DFT results

alpha-Al2O3 [R-3c], F on O's site next to Ga on Al's site, charge +1, atom: F with 3 Al at 1.92 to 2.18 Å and 1 Ga at 2.27 Å, part of the defect | r2SCAN ΔSCF (remark: such values missed their lab check, which had only other elements) | F 1s BE shift referenced to the fluorine-on-oxygen defect with charge +1: -0.19 eV | initial-state component of the F 1s XPS chemical shift, referenced to fluorine substituting for oxygen in the +1 charge state: -0.16 eV | final-state component of the F 1s CLS (vs. F_O with q = +1): -0.03 eV
anatase TiO2 [I41/amd], Mg on the Ti site paired with F on the O site, charge -1, atom: F with 2 Ti at 2.07 Å, 1 Mg at 2.09 Å and 2 O at 2.52 to 2.53 Å, part of the defect | HSE06 ΔSCF on r2SCAN geometries (remark: such values missed their lab check, which had only other elements) | F 1s BE shift referenced to the fluorine-on-oxygen defect with charge +1: -0.35 eV
non-crystalline SiO2 carrying 4.1 Si-CH3 terminations per nm² of surface, F atom (bonded to Hf; F-Hf 1.94 Å; one of 2 alike) of intact adsorbed HfF4, θ = 0.69 nm⁻² | r2SCAN ΔSCF on r2SCAN+rVV10 geometries (remark: not checked against measurements; one small patch, and a learned potential made the glass) | F 1s binding energy shift relative to F bonded to Hf in gas-phase HfF4: -3.30 eV | initial-state term of ΔE_B(F 1s) relative to F attached to Hf in HfF4 gas: -2.35 eV | final-state relaxation contribution to the F 1s chemical shift from fluorine bonded to hafnium in the free HfF4 molecule: -0.95 eV
Ga1 In1 O4 Zn1 [P2/m], F interstitial defect paired with Mg on the Zn site, Ga and Zn ordered in rows, charge -1, atom: F with 1 Mg at 1.91 Å, 1 Ga at 1.95 Å, 1 Zn at 2.01 Å and 6 O at 2.32 to 2.48 Å, part of the defect | PBEsol ΔSCF on r2SCAN geometries (remark: such values missed their lab check, which had only other elements) | F 1s BE shift referenced to the fluorine-on-oxygen defect with charge +1: -1.80 eV
hydroxylated m-HfO2(-111) slab with 2.3 singly coordinated and 2.3 bridge-bonded OH groups per nm² of surface, F atom (bonded to C, and to Hf of the surface) of intact adsorbed CF4, θ = 0.76 nm⁻² | HSE06 ΔSCF on r2SCAN+rVV10 geometries (remark: not checked against measurements) | F 1s binding energy shift relative to F bonded to C in gas-phase CF4: -0.97 eV
Ir(111) with a quarter monolayer of O adsorbed at fcc hollows in a (2×2) pattern, F atom (bonded to C; one of 6 alike) of intact adsorbed hexafluoroacetylacetone (enol), θ = 0.98 nm⁻² | PBEsol ΔSCF on r2SCAN+rVV10 geometries (remark: not checked against measurements; a bond of the surface opens) | core-level F 1s binding-energy shift (relative to F bonded to C in gaseous Hhfac, 1.34 Å from its heavy neighbour, after adding the adsorbate-free surface's work function): -1.85 eV
bare (0001)-oriented ruthenium surface, F atom (bonded to S, and to Ru of the surface; one of 2 alike) of intact adsorbed SF4, θ = 0.99 nm⁻² | RPBE ΔSCF on r2SCAN+rVV10 geometries (remark: not checked against measurements; at best metastable, as a reacted form is lower) | F 1s XPS chemical shift from F in the 1.66 Å F–S bond of gas-phase SF4 (work function of the adsorbate-free surface added): -3.99 eV
(OH + H)/Si(100)-(2×1) (one pair per dimer, all OH on one side of the row), F atom (in C4F5; bonded to C; F-C 1.36 Å) of reacted hexafluorobutadiene (split into C4F5 (on Si) and F (on Si)), θ = 0.85 nm⁻² | r2SCAN ΔSCF on r2SCAN+rVV10 geometries (remark: not checked against measurements; other products may be lower) | F 1s core-level binding energy shift ΔE_B referenced to F in the 1.35 Å F–C bond of the free C4F6 molecule: -1.96 eV | initial-state part of the F 1s shift (relative to F bonded to C in gaseous C4F6, 1.35 Å from its heavy neighbour): -0.31 eV | final-state (screening) part of the F 1s shift (relative to F bonded to C in gaseous C4F6, 1.35 Å from its heavy neighbour): -1.65 eV
pristine CoSi2(111) terminated by a complete Si–Co–Si triple layer, F atom (bonded to C; F-C 1.34 Å; one of 2 alike) of intact adsorbed hexafluorobutadiene, θ = 0.91 nm⁻² | r2SCAN ΔSCF on r2SCAN+rVV10 geometries (remark: not checked against measurements; at best metastable, as a reacted form is lower) | F 1s XPS chemical shift from F in the 1.35 Å F–C bond of gas-phase C4F6 (work function of the adsorbate-free surface added): -2.00 eV | initial-state part of the F 1s shift (relative to F bonded to C in gaseous C4F6, 1.35 Å from its heavy neighbour, after adding the adsorbate-free surface's work function): 0.15 eV | final-state (screening) part of the F 1s shift (relative to F bonded to C in gaseous C4F6, 1.35 Å from its heavy neighbour, after adding the adsorbate-free surface's work function): -2.15 eV
bare cubic TaN(100), distorted, F atom (bonded to C; one of 6 alike) of intact adsorbed hexafluoroacetylacetone (enol), coverage 0.65 per nm² | RPBE ΔSCF on r2SCAN+rVV10 geometries (remark: not checked against measurements; the thin slab distorts; the surface is metastable, as it has a lower form; the slab is probably too thin, so it may be 0.4 eV off) | core-level F 1s binding-energy shift (relative to F bonded to C in gaseous Hhfac, 1.34 Å from its heavy neighbour, after adding the adsorbate-free surface's work function): -2.86 eV
ordered Hf0.5Zr0.5O2 [Pc], H interstitial defect paired with F on the O site, polar orthorhombic phase, Hf and Zr in alternate (001) planes, charge -2, on the O site with 2 Zr at 2.04 to 2.16 Å and 1 Hf at 2.13 Å, atom: F with 1 Hf at 2.18 Å, 2 Zr at 2.24 to 2.33 Å and 5 O at 2.52 to 2.72 Å, part of the defect | PBEsol ΔSCF on r2SCAN geometries (remark: such values missed their lab check, which had only other elements) | F 1s BE shift referenced to the fluorine-on-oxygen defect with charge +1: -0.76 eV
(0001) surface of 4H-SiC with every top-layer Si atom terminated by a single OH, F atom (bonded to Hf; accepting an H bond from O; one of 3 alike) of intact adsorbed HfF4, θ = 1.02 nm⁻² | r2SCAN ΔSCF on r2SCAN+rVV10 geometries (remark: not checked against measurements; an idealized termination) | F 1s binding energy shift relative to F bonded to Hf in gas-phase HfF4: -3.40 eV | initial-state term of ΔE_B(F 1s) relative to F attached to Hf in HfF4 gas: -1.94 eV | final-state relaxation contribution to the F 1s chemical shift from fluorine bonded to hafnium in the free HfF4 molecule: -1.46 eV